ωB97X-D3(BJ) gives gaseous PH(iPr) (name: hydrido(isopropyl)phosphorus) a ZPE of 2.787 eV.